[r2SCANh, of the electrons alone, at long wavelengths] rhombohedral ZnTiMoO6 (#146): optical anisotropy Δn = 0.351, refraction index = 2.160
[r2SCANh, of the electrons alone, at long wavelengths] hexagonal SiC (#180): optical anisotropy Δn = 0.012, refraction index = 3.106 [measured: SiC (hexagonal (synthetic moissanite), P63mc): size of the birefringence 0.043 (single crystal, at 589 nm); SiC (wurtzite, P63mc): refractive index 2.648 (at 589.5 nm)]
[HSE06, of the electrons alone, at long wavelengths] monoclinic ThTi3O8 (#13): optical anisotropy Δn = 0.145, refraction index = 2.286
[PBE0, of the electrons alone, at long wavelengths] hexagonal Sr(N3)F (#187): optical anisotropy Δn = 0.342, refraction index = 1.553
[HSE06, of the electrons alone, at long wavelengths] triclinic K3As4OBr2Cl4F7 (#1): optical anisotropy Δn = 0.286, refraction index = 1.551
[HSE06, of the electrons alone, at long wavelengths] rhombohedral Ba2MgB6O12 (#148): optical anisotropy Δn = 0.113, refraction index = 1.650
[r2SCAN, of the electrons alone, at long wavelengths] hexagonal TlBiTe2 (#194): optical anisotropy Δn = 0.046, refraction index = 4.564
[r2SCANh, of the electrons alone, at long wavelengths] monoclinic NdNbO4 (#13): optical anisotropy Δn = 0.102, refraction index = 2.083
[HSEsol, of the electrons alone, at long wavelengths] monoclinic Mg3Te2Se2 (#14): optical anisotropy Δn = 0.126, refraction index = 2.391
[HSE06, of the electrons alone, at long wavelengths] baddeleyite TiO2: optical anisotropy Δn = 0.100, refraction index = 2.461 [measured: TiO2 (anatase, I41/amd): refractive index 2.6 (at 589 nm, natural mineral); TiO2 (phase not stated): size of the birefringence 0.287 (single crystal)]
[r2SCANh, of the electrons alone, at long wavelengths] TiSnO3 (R3m): optical anisotropy Δn = 0.270, refraction index = 2.518
[r2SCAN, of the electrons alone, at long wavelengths] beta-Al2TiO5 (Cmcm): optical anisotropy Δn = 0.099, refraction index = 1.962 [measured: refractive index 1.98 (orthorhombic, at 589 nm, least principal value)]
[r2SCAN, of the electrons alone, at long wavelengths] LiBeF3 (C2/c): optical anisotropy Δn = 0.004, refraction index = 1.379 [measured: LiBeF3 (phase not stated): refractive index 1.35]
[HSE06, on the structure from r2SCAN, of the electrons alone, at long wavelengths] monoclinic Al2VO5 (#15): optical anisotropy Δn = 0.133, refraction index = 2.061
[r2SCANh, of the electrons alone, at long wavelengths] MgW2O7 (P21/m): optical anisotropy Δn = 0.253, refraction index = 1.859
[r2SCAN, of the electrons alone, at long wavelengths] Li2I3 (C2/m): optical anisotropy Δn = 0.622, refraction index = 2.119
[PBE0, of the electrons alone, at long wavelengths] fluorite CaF2: optical anisotropy Δn = 0.000, refraction index = 1.451 [measured: refractive index 1.44 (fluorite, mean visible light, rounded); CaF2 (Fm-3m): size of the birefringence 0.0025 (evaporated film, from columnar microstructure, optic axis normal to film)]
[r2SCANh, of the electrons alone, at long wavelengths] trigonal Ca5Ge4Te9 (#164): optical anisotropy Δn = 0.446, refraction index = 3.254
[r2SCAN, of the electrons alone, at long wavelengths] tetragonal LiCaCuSiS4 (#82): optical anisotropy Δn = 0.089, refraction index = 2.317
[r2SCANh, of the electrons alone, at long wavelengths] orthorhombic KLiHfO3 (#63): optical anisotropy Δn = 0.117, refraction index = 1.725
[r2SCANh, of the electrons alone, at long wavelengths] cubic In4GeS4 (#205): optical anisotropy Δn = 0.000, refraction index = 2.645
[r2SCAN, of the electrons alone, at long wavelengths] MnZnP7 (P1): optical anisotropy Δn = 0.276, refraction index = 4.165
[r2SCAN, of the electrons alone, at long wavelengths] Ca2ScTaO6 (P21/m): optical anisotropy Δn = 0.013, refraction index = 2.075
[r2SCANh, of the electrons alone, at long wavelengths] BaTi(CN2)F4 (C2/m): optical anisotropy Δn = 1.059, refraction index = 2.003
[r2SCAN0, of the electrons alone, at long wavelengths] pyrite-type SiO2 (Pa-3): optical anisotropy Δn = 0.000, refraction index = 1.874 [measured: SiO2 (amorphous): refractive index 1.458 (fibre core); SiO2 (phase not stated): size of the birefringence 0.009]
[r2SCAN, of the electrons alone, at long wavelengths] rhombohedral NaBiSe2 (#166): optical anisotropy Δn = 0.856, refraction index = 3.032
[r2SCANh, of the electrons alone, at long wavelengths] monoclinic Li2CaSnGeTe4 (#8): optical anisotropy Δn = 0.748, refraction index = 3.289
[r2SCAN, of the electrons alone, at long wavelengths] tetragonal ordered Mg0.2Hg0.8S (#119): optical anisotropy Δn = 0.177, refraction index = 2.884
[r2SCAN, of the electrons alone, at long wavelengths] hexagonal SnO (#186): optical anisotropy Δn = 0.943, refraction index = 2.531 [measured: SnO (P4/nmm): refractive index 2.78 (at 589 nm)]
[r2SCAN, of the electrons alone, at long wavelengths] cubic Na4Ca(CN2)3 (#229): optical anisotropy Δn = 0.000, refraction index = 1.738
[r2SCAN, of the electrons alone, at long wavelengths] orthorhombic Ba2MoO5 (#33): optical anisotropy Δn = 0.074, refraction index = 2.070
[r2SCAN, of the electrons alone, at long wavelengths] rhombohedral ZnCN2 (#166): optical anisotropy Δn = 0.762, refraction index = 2.119